Calculated properties

The reaction O-HfCl3* + H2O → O-HfCl2(OH)* + HCl (co-reactant's ligand exchange; following O-H* + HfCl4 → O-HfCl3* + HCl; the grafted Hf is bonded to two O and one OH of the surface; one surface proton has also moved) on monoclinic HfO2(001) ALD starting surface with 7.6 bridging hydroxyls (OH) per nm² (periodic surface cell, 1.06 nm²) was studied in r²SCAN+rVV10, where its Hf-O internuclear distance across the new bond in the optimized product structure equals 1.91 Å. Within r²SCAN+rVV10, the reaction O-H* + HfCl4 → O-HfCl3* + HCl on wurtzite CoO(0001) with 5.7 bridging OH per nm² (a model of native cobalt oxide) (simulation cell cross-section 1.40 nm²) (remark: other bonds change too) is found to have a length of the Hf-O bond created by the reaction, measured in the product of 1.90 Å. The reaction Hf(MeCp)2Me(OMe) → Hf(MeCp)2(OMe)* + Me* (Hf(MeCp)2Me(OMe) = methoxo(methyl)bis(methylcyclopentadienyl)hafnium) on hydroxylated monoclinic ZrO2(-111) facet bearing 4.5 bridging OH groups per square nanometer (simulation cell cross-section 1.33 nm²) was studied in r²SCAN+rVV10, where its length of the Hf-O bond created by the reaction, measured in the product equals 2.03 Å and its length of the C-Zr bond created by the reaction, measured in the product equals 2.37 Å. Within r²SCAN+rVV10, the reaction O-H* + HfCp2Cl2 → O-Hf(C5H5)Cl2* + CpH (HfCp2Cl2 = dichlorobis(cyclopentadienyl)hafnium) on beta-Si3N4 (0001) with 6.0 OH and 6.0 NH groups per nm² (simulation cell cross-section 1.50 nm²) (remark: the slab has a lower form) is found to have a length of the Hf-O bond created by the reaction, measured in the product of 1.92 Å. The reaction O-H* + HfCp2Cl2 → O-Hf(C5H5)2Cl* + HCl (HfCp2Cl2 = dichlorobis(cyclopentadienyl)hafnium) on amorphous TiO2 with 4.1 OH/nm² (simulation cell cross-section 1.46 nm²) was studied in r²SCAN+rVV10 (remark: one patch of a glass that a learned potential made), where its length of the Hf-O bond created by the reaction, measured in the product equals 1.97 Å. The reaction HfCl4 → HfCl3* + Cl* (dissociative adsorption) on uncovered (10-10) face of ZnO in the wurtzite structure (periodic surface cell, 1.34 nm²) was studied in r²SCAN+rVV10, where its Hf-O internuclear distance across the new bond in the optimized product structure equals 2.02 Å and its Cl-Zn internuclear distance across the new bond in the optimized product structure equals 2.30 Å. The reaction HfCl4 → HfCl3* + Cl* (dissociative adsorption) on uncovered β-Ga2O3(010) (periodic surface cell, 1.37 nm²) was studied in r²SCAN+rVV10, where its Hf-O internuclear distance across the new bond in the optimized product structure equals 1.96 Å and its Cl-Ga internuclear distance across the new bond in the optimized product structure equals 2.28 Å. The reaction Hf(OiPr)4 → Hf(OiPr)3* + OiPr* (Hf(OiPr)4 = tetraisopropoxohafnium) on amorphous Al2O3 with 7.2 OH/nm² (simulation cell cross-section 2.22 nm²) was studied in r²SCAN+rVV10 (remark: one patch of a glass that a learned potential made; other bonds change too; the slab has a lower form), where its length of the Hf-O bond created by the reaction, measured in the product equals 2.25 Å and its length of the O-Al bond created by the reaction, measured in the product equals 1.74 Å.